Simulation summary

We ran r2SCAN on Zr4RuIr3 (space group I4/mmm) and found that its N(EF) is 0.59 per eV per atom. When dibismuth tricarbonate (space group I213) is calculated with r2SCAN, the per-atom electron population of the occupied O(2p) states is 4.7 and the occupied O 2p band center relative to the valence band maximum is -3.28 eV.